When Nb2W2S7Se (space group Pm, no. 6) is calculated with PBE+D3(BJ), the average volume per atom is 18 Å³ per atom.